Computed values

compound; method; calculated bandgap energy [eV]; experimental value
trigonal Ge2Sb2Te5; HSEsol; 0.59; optical gap 0.5 eV (hexagonal)